{"compound": "Zr₂VN₃", "space_group": "Immm", "method": "r²SCAN", "frequency of the lowest Γ-point optical mode (negative values denote imaginary frequencies) [cm⁻¹]": 161.1}
{"compound": "Na₂CoO₂", "space_group": "R-3m", "method": "PBEsol", "frequency of the lowest Γ-point optical mode (negative values denote imaginary frequencies) [cm⁻¹]": 105.6}
{"compound": "Sc3Bi2AgSe8", "space_group": "R3m", "method": "HSE06", "frequency of the lowest Γ-point optical mode (negative values denote imaginary frequencies) [cm⁻¹]": 47.47}
{"compound": "AgHTe", "space_group": "P21/m", "method": "r²SCAN", "frequency of the lowest Γ-point optical mode (negative values denote imaginary frequencies) [cm⁻¹]": 43.96}
{"compound": "CuInBi", "space_group": "P6₃mc", "method": "HSE06", "frequency of the lowest Γ-point optical mode (negative values denote imaginary frequencies) [cm⁻¹]": 34.72}
{"compound": "ScInZnSe₃", "space_group": "Cmcm", "system": "under biaxial strain of +2% in the (010) plane", "method": "PBEsol", "frequency of the lowest Γ-point optical mode (negative values denote imaginary frequencies) [cm⁻¹]": 19.80}
{"compound": "NbMoCu", "space_group": "P4/nmm", "method": "PET-OMat-S (machine-learned potential)", "frequency of the lowest Γ-point optical mode (negative values denote imaginary frequencies) [cm⁻¹]": 88.55}
{"compound": "Cu₂InAlS₄", "space_group": "I-42m", "method": "PET-OMAD-S (machine-learned potential)", "frequency of the lowest Γ-point optical mode (negative values denote imaginary frequencies) [cm⁻¹]": 69.38, "average lattice thermal conductivity at 300 K [W/(m K)]": 6.965, "lattice thermal conductivity perpendicular to the c axis at 300 K [W/(m K)]": 7.237, "lattice thermal conductivity in the c direction at 300 K [W/(m K)]": 6.422, "isotopically pure lattice thermal conductivity κ_pure at 300 K, averaged over x, y and z [W/(m K)]": 7.010}
{"compound": "chalcopyrite MgSiAs₂", "space_group": "I-42d", "method": "r²SCAN", "frequency of the lowest Γ-point optical mode (negative values denote imaginary frequencies) [cm⁻¹]": 85.85}
{"compound": "AgCu₂PTe₄", "space_group": "I-42m", "method": "r²SCAN", "frequency of the lowest Γ-point optical mode (negative values denote imaginary frequencies) [cm⁻¹]": 32.03, "average lattice thermal conductivity at 300 K [W/(m K)]": 2.415, "lattice thermal conductivity perpendicular to the c axis at 300 K [W/(m K)]": 2.510, "lattice thermal conductivity in the c direction at 300 K [W/(m K)]": 2.225, "isotopically pure lattice thermal conductivity κ_pure at 300 K, averaged over x, y and z [W/(m K)]": 2.429}
{"compound": "HgCd₄SeTe₄", "space_group": "R3m", "system": "+1.5% biaxial strain in (0001), no Poisson relaxation", "method": "Stillinger-Weber (force field)", "frequency of the lowest Γ-point optical mode (negative values denote imaginary frequencies) [cm⁻¹]": 28.17}
{"compound": "NbTi₅C₆", "space_group": "P-3m1", "system": "+1.5% strain applied along the [0001] axis", "method": "PET-MAD-S 1.6 (machine-learned potential)", "frequency of the lowest Γ-point optical mode (negative values denote imaginary frequencies) [cm⁻¹]": 104.6}